Simulation summary

crystal	space group	system	theory	result
PtAgF4	Fmmm	Rh substituting for Pt, 1 in 4	PBEsol	substitution energy -0.7 eV
Zr7C3N4	Cm, #8	-	LDA	DOS near EF (about ±0.4 eV) 0.246 states/eV per atom
SnGe2SiSe8	P2	-	revPBE0	volume per atom 31 Å3/atom
Ga2Te5 (gallium telluride)	I4/m, #87	(101) slab, 15.4-Å-thick slab	HSE06	electron affinity (EA) 4.1 eV